When CH3N(CH2)CH3(ads) → CH3N(CH2)CH2(ads) + H(ads) on IrAl(110) with mixed Al/Ir termination is calculated with rev-vdW-DF2 (remark: not checked against measurements), the ΔE_rxn (species adsorbed separately) is -0.50 eV. We ran ωB97M-V//r²SCAN+rVV10 on the reaction [C4H9S]* + HfCp(NMe2)3 → NMe2* + [C4H9S]Hf(C5H5)(NMe2)2 (HfCp(NMe2)3 = (cyclopentadienyl)tris(dimethylamido)hafnium) at a full inhibitor layer of butanethiol (bound by BuSH + OH* → C4H9S* + H2O; 3.3 per nm²), less one molecule per cell, on amorphous HfO2 with 6.7 OH per nm² (1.19 nm² cell) (remark: not checked against measurements; one patch of a glass that a learned potential made; the separated products may be too high) and found that its energy of the separated products relative to the separated reactants is 1.49 eV. We ran ωB97M-V//r²SCAN+rVV10 on the reaction butanal → butanal* (bound by its C and its O) on m-ZrO2(-111) hydroxylated with 4.5 bridging OH nm⁻² (simulation cell cross-section 1.33 nm²) (remark: not checked against measurements) and found that its reaction energy before product desorption, relative to the separated reactants is -1.16 eV. We ran rev-vdW-DF2//r²SCAN+rVV10 on the reaction OctSH → C8H17S* + H* (by S-H scission; OctSH = 1-octanethiol) on bare Mo(110) (1.54 nm² cell) (remark: not checked against measurements) and found that its reaction energy before product desorption, relative to the separated reactants is -3.86 eV. We ran optB88-vdW//rev-vdW-DF2 on I atom transfer from adsorbed CoI2 to the Si-terminated CoSi2(111) surface, leaving CoI* (remark: this method puts whole depositions too far uphill) and found that its ΔE_rxn (species adsorbed separately) is -0.06 eV. When the reaction C4H12NSi* + H2 → C4H13NSi + H* at a full inhibitor layer of bis(dimethylamino)dimethylsilane (bound by SiMe2(NMe2)2 → SiC4H12N* + C2H6N*; 1.3 per nm²) on clean W(110) surface (simulation cell cross-section 1.48 nm²) is calculated with optB88-vdW//r²SCAN+rVV10 (remark: r2SCAN+rVV10 missed its lab check on layers' densities and losses), the energy of the separated products relative to the separated reactants is 1.45 eV. We ran rev-vdW-DF2//r²SCAN+rVV10 on the reaction [C4H10O3P]* + Ru(tmm)(CO)3 → [C4H10O3P]Ru(tmm)(CO)2* + CO (Ru(tmm)(CO)3 = tricarbonyl(trimethylenemethane)ruthenium) at a full inhibitor layer of butylphosphonic acid (bound by BuPO3H2 + OH* → PC4H10O3* + H2O; 0.7 per nm²) on methylated amorphous SiO2 (a model of SiOCH), with 2.8 Si-CH3 and 1.4 OH per nm² (1.45 nm² cell) (remark: not checked against measurements; one patch of a glass that a learned potential made; the slab may have a lower form) and found that its reaction energy before product desorption, relative to the separated reactants is 1.08 eV and its energy of the separated products relative to the separated reactants is 1.14 eV. When RhF6* + AlH2* → RhF5* + AlH2F* on RhAl(110) (Al/Rh termination) is calculated with rev-vdW-DF2 (remark: this method puts whole depositions too far uphill), the ΔE_rxn (species adsorbed separately) is -4.51 eV. We ran optB88-vdW//rev-vdW-DF2 on cyclo[CH2CHCHCHCHCH]* decomposition to C6H6* and adsorbed atomic hydrogen on the (111) surface of copper (remark: not checked against measurements) and found that its ΔE_rxn (species adsorbed separately) is -0.63 eV. We ran r²SCAN+rVV10 on the reaction B-N + H2O → B-OH + H-N of one molecule with one B-N bond in amorphous SiBCN with 8 at.% H (Si28B24N54C8H10 model) (attack on B bonded to 2 N and 1 C at one representative 1.49 Å bond, displacing N bonded to 1 B and 2 Si at 104° and 129° to the breaking bond) (remark: this method missed its lab check on reaction energies; the glass is a bond-switching model; this glass's gap and easiest reactions may be those of defects) and found that its overall reaction energy from the free gas molecule and guest-free glass to the product (negative if downhill) is -0.81 eV. We ran rev-vdW-DF2 on the reaction MoO2Cl2* + H* → MoO2Cl* + HCl* on Si-terminated tetragonal MoSi2(112) (remark: this method puts whole depositions too far uphill; the surface itself rearranges) and found that its ΔE_rxn (species adsorbed separately) is 0.70 eV. We ran r²SCAN+rVV10//rev-vdW-DF2 on (CH3)2NNH2* → N(CH3)2* + NH2* on Ir(111) (remark: not checked against measurements) and found that its ΔE_rxn (species adsorbed separately) is -0.96 eV. When the reaction MeCpH* → (MeCp)* + H* on Sc/Si-terminated ScSi(010) (axes c < a < b) (MeCpH: 1-methylcyclopentadiene) is calculated with optB88-vdW//rev-vdW-DF2 (remark: not checked against measurements), the ΔE_rxn (species adsorbed separately) is -1.14 eV. We ran optB88-vdW//rev-vdW-DF2 on the reaction B2* → 2 B* on Si-terminated IrSi(011) (axes b < a < c) (remark: not checked against measurements) and found that its ΔE_rxn (species adsorbed separately) is 0.84 eV. When the reaction OH* + aniline → NHPh* + H2O (surface group's replacement) on hydroxylated bixbyite Y2O3(111) (3.1 bridging OH nm⁻²) (periodic surface cell, 1.94 nm²) is calculated with r²SCAN+rVV10 (remark: not checked against measurements; the product isn't quite the equation's), the overall reaction energy, from separated reactants to separated products is 0.68 eV, the reaction energy from separated reactants to adsorbed products, before desorption is -0.69 eV and the ΔE_des of the gaseous product is 1.37 eV. When the reaction Ti(N(CH3)2)2(NH2)* + H* → Ti(N(CH3)2)(NH2)* + HN(CH3)2* on N/Ti-terminated TiN(100) is calculated with r²SCAN+rVV10//rev-vdW-DF2 (remark: this method puts whole depositions too far uphill), the ΔE_rxn (species adsorbed separately) is 0.28 eV. We ran rev-vdW-DF2//r²SCAN+rVV10 on the reaction Ru(EtCp)2 → C14H17Ru* + H* (by C-H scission; Ru(EtCp)2 = bis(ethylcyclopentadienyl)ruthenium) at a full inhibitor layer of diethyl sulfide (bound by Et2S → C2H5S* + C2H5*; 2.5 per nm²), less one molecule per cell, on clean Ru(0001) surface (simulation cell cross-section 1.57 nm²) (remark: not checked against measurements; the inhibitors move aside, over an unknown barrier) and found that its reaction energy before product desorption, relative to the separated reactants is -0.51 eV. We ran rev-vdW-DF2 on r²SCAN+rVV10 geometries on the reaction Si-CH3 + HBr → Si-Br + CH4 of one molecule with one Si-CH3 bond in non-crystalline SiCN hydrogenated to 39 at.% H (cell formula Si36N22C28H54) (representative scissile bond of 1.86 Å, attacked Si center bearing 2 N and 2 C, departing C bearing 3 H and 1 Si, angled 110°, 111° and 112° from that bond) (remark: the same calculation in r2SCAN+rVV10 missed its lab check on reaction energies; the glass is a bond-switching model) and found that its ΔE_rxn (vs. free molecule + empty glass, by-product removed to the gas phase, negative = favourable) is -1.17 eV. When the reaction Si2Cl6(g) → SiCl3* + SiCl3* (dissociative adsorption) at two bonded surface atoms (bare Si and bare Si) on otherwise H-passivated Si(110) surface (slab area 1.25 nm² per cell) is calculated with rev-vdW-DF2//r²SCAN+rVV10 (remark: not checked against measurements), the E(product) − E(separated reactants) is -1.82 eV. We ran HSE06-D3(BJ)//r²SCAN+rVV10 on the reaction CH3* + H* → CH4(g) (recombinative desorption) at two neighbouring top atoms (Ga-CH3 and Ga-H) on −1.5% in-plane-strained GaN(0001) surface covered with H apart from the reacting site (three out of four top-layer atoms carry H, 1.02 nm² simulation cell) (remark: not checked against measurements) and found that its ΔE_rxn (separated products) is 2.29 eV, its reaction energy to the adsorbed products, before desorption is 2.15 eV and its ΔE_des of the gaseous product is 0.13 eV. We ran rev-vdW-DF2 on bond scission in adsorbed TiI3 yielding TiI2* + I* on the Si/Ti-terminated (131) plane of the C54 polymorph of TiSi2 (Miller indices for a < b < c) (remark: this method puts whole depositions too far uphill) and found that its ΔE_rxn (species adsorbed separately) is -0.24 eV. When the reaction Al(CH3CH(CH2)CH3)I* → AlI* + CH3CH(CH2)CH3* on Al-terminated θ-CuAl2(001) is calculated with r²SCAN+rVV10//rev-vdW-DF2 (remark: this method puts whole depositions too far uphill), the ΔE_rxn (species adsorbed separately) is 0.34 eV. We ran RPBE//r²SCAN+rVV10 on the ligand transfer O* + BBr3 → O-BBr2* + Br*, which hands Br to a top In atom (originally bonded to 5 O) on clean bixbyite In2O3(111) (1.78 nm^2 surface supercell) (remark: not checked against measurements; the ligand ends on another atom) and found that its energy of the product relative to the separated reactants is -0.73 eV and its ΔE_rxn (separated reactants → product, most favourable site found) is -1.96 eV. When the reaction Ru(tmm)(CO)3* → Ru(CH2C(CH)CH2)(CO)3* + H* on Ru/Si-terminated CsCl-type RuSi(110) (tmm: trimethylenemethane) is calculated with rev-vdW-DF2 (remark: this method puts whole depositions too far uphill), the ΔE_rxn (species adsorbed separately) is -1.39 eV.